{"formula": "tetragonal BiAuSc2O6", "sg": "I4/mcm", "xc": "r²SCAN+rVV10", "net magnetic moment μ [μB/atom]": 0.00}
{"formula": "Sb(SO4)F3", "sg": "P212121", "xc": "r²SCAN+rVV10", "net magnetic moment μ [μB/atom]": 0.00}